Computed values

According to HISS, the (11-20) surface of PbTe (P63/mmc) (11.2 Å film) has a calculated electronic band gap of 0.36 eV. As measured, bulk PbTe (Fm-3m) has a band gap of 0.31 eV (direct).
At the r2SCAN level, neutral V_S (site 2 of 2) in ordered ZnS0.5Te0.5 (R3m) (simulation box of 32 atoms) shows an average outward displacement of the defect's nearest neighbors of -0.175 Å and a maximum host-atom displacement of 1.201 Å.
According to r2SCAN, Cs2Li3GaO4 (cesium lithium gallium oxide) (Ibam) has a lattice parameter along the a axis of 5.020 Å, a lattice constant b of 9.985 Å and a c-axis length of 11.86 Å.
According to r2SCAN, the (10-11) facet of Ta-Nb compound Ta6Nb (R-3) (slab thickness = 8.2 Å) has a DOS near E_F (about ±0.2 eV) of 1.199 states/eV per atom.
According to rVV10, N substituting for S (site 4 of 4) in ZrMoS4 (P-3m1) (1 in 32) has a DOS near E_F (about ±0.4 eV) of 0.241 states/eV per atom.
According to PBEsol, the (100) ordered Cd0.2Hg0.8S0.2Se0.8 surface (Imm2) (slab thickness = 8.6 Å) has a valence band maximum below the vacuum level of 5.39 eV.
At the AM05 level, neutral V_N (next to 4 Hf and 2 Ti) in Ti2Hf2CN3 (P4/mmm) (32-atom cell, chemical potentials of the pure elements) (remark: doubtful: it includes the strain energy of another functional's geometry) shows an E_f of 3.91 eV.
At the r2SCAN level, the (001) facet of ZrTaO4 (zirconium tantalum oxide) (P21/c) (slab thickness = 7.9 Å) shows an average nearest-neighbour interatomic distance of 1.976 Å, an extent of the slab's atomic coordinates along the surface normal of 6.770 Å and a minimum atomic pair distance r_min of 1.857 Å.
At the WC level, the (101) ordered Mg0.2Zn0.8Pt surface (P4/mmm) (slab thickness = 8.5 Å) shows a DOS near E_F (about ±0.2 eV) of 0.296 states/eV per atom.
At the PBEsol level, SrLaCuTe3 (strontium lanthanum copper telluride) (P21/m) shows an arithmetic mean of the Voigt and Reuss shear moduli of 17.70 GPa, a VRH Young's modulus of 45.84 GPa, an isotropic Poisson ratio (VRH) of 0.295, a polycrystalline P-wave velocity of 3.225 km s⁻¹ and a v_t (polycrystal) of 1.739 km s⁻¹.
At the rVV10 level, As_Te (site 2 of 5) in ordered Sb2S0.5Te2.5 (Pm) (1 out of 20) (remark: doubtful) shows a substitutional energy of 0.63 eV.
At the LDA level, neutral Cu_i in In6PAs5 (R3) (24-atom cell, chemical potentials of the pure elements) (remark: doubtful: it includes the strain energy of another functional's geometry) shows an E_f of 1.44 eV.